Simulation summary

DFT (r2SCAN) predicts that Cd5MgS3Te3 (P3m1, trigonal) has an electron effective mass of 0.14 electron masses.
SevenNet-l3i5 (machine-learned potential) predicts that WUN4 (P4/mmm, tetragonal) (remark: doubtful: the cell is unstable against strain in DFT) has a bulk modulus of 290 GPa.
DFT (PBEsol) gives Al2Ga5As5Sb2 (R3m, rhombohedral) (+3% strain applied along the [0001] axis) a volume of 25 Å³ per atom.
MACE-MPA-0 (machine-learned potential) predicts that Ir2NiCu2Al5 (Cm) has a shear modulus (Hill average) of 66.88 GPa, a Young's modulus (Hill average) of 170.9 GPa, a Poisson's ratio (Hill average) of 0.277, a longitudinal speed of sound in a polycrystal of 5.196 km/s, a transverse speed of sound in a polycrystal of 2.884 km/s and an elastic Debye temperature of 391.6 K.
DFT (r2SCAN) predicts that AlB2-type HfB2 (+3% strain applied along the [0001] axis) has a lowest optical phonon at the zone centre (negative if imaginary) of 426.0 cm⁻¹.
hybrid DFT (HSE06) gives PbBi2Te2Se2 (P2/m) (+1.5% uniaxial strain along [100]) a calculated band gap of 0.8 eV.
PET-OMAD-S (machine-learned potential) predicts that Ta5Ag (C2/m) has a bulk modulus of 182 GPa.
DFT (PBEsol) gives PtSbS (P213, cubic) a volume of 20 Å³ per atom.
DFT (PBEsol) gives RhThAs (P-42m, tetragonal) an energy relative to the F-43m order of 388.8 meV/atom.
GW (G₀W₀@PBE) gives HfCdO3 (R-3, rhombohedral) (external pressure of 6 GPa) a calculated smallest direct gap of 4.690 eV.
hybrid DFT (HSE06) gives Ga2In (I4/mmm, tetragonal) (remark: doubtful: it relaxed to a cell whose proportions differ from the given one's by over 8%) an elastic constant C44 of 7.22 GPa.
DFT (r2SCAN) gives Rh10VMn (Imm2, orthorhombic) (remark: not the ground state) a magnetic moment of 0.1 μB per atom.
PET-OMat-S (machine-learned potential) gives Sn2NiAg5 (R3m, rhombohedral) a volume of 18 Å³ per atom.
rVV10 gives Fe2I5Br (Cm) (remark: doubtful: the run may have ended in a false, metastable or unconverged electronic or spin state) a formation energy of -0.5 eV per atom.
DFT (LDA) predicts that InB2N2As (Fmm2) (remark: doubtful: it includes the strain energy of another functional's geometry) has a formation energy of -0.3 eV per atom.
HISS gives Xe (Im-3m, cubic) (external pressure of 4 GPa) a calculated smallest direct gap of 8.106 eV. In the lab, Xe (solid, Fm-3m) at ambient pressure shows a band gap of 9.28 eV (exciton absorption spectrum).
DFT (PBEsol) gives TiSnBa2O6 (Fm-3m, cubic) (-3% strain applied along the [110] axis) a calculated smallest direct gap of 3.071 eV.
SOGGA gives Cu2Pb2PBi3 (C2) a density of states within about 0.2 eV of the Fermi level of 0.304 states/eV per atom.
BEEF-vdW predicts that WTaN2 (Imm2, orthorhombic) has a density of states within about 0.2 eV of the Fermi level of 0.372 states/eV per atom.
DFT (r2SCAN) gives Cd2Ba3P4 (C2/m, monoclinic) a formation energy of -0.8 eV per atom.
hybrid DFT (HSE06) gives Ga2B3N3P2 (I-4m2) a calculated band gap of 0.0 eV.
DFT (LDA) predicts that rhombohedral S (R-3) (at 1.5 GPa) (remark: doubtful) has an electron effective mass of 0.42 electron masses.
DFT (PBEsol) predicts that beta-Ge3N4 (sheared by +3.6% between the [1-100] and [11-20] axes) has an electron effective mass of 0.24 electron masses.
DFT (PBEsol) predicts that AlIn3As3P (P3m1, trigonal) has a formation energy of -0.2 eV per atom.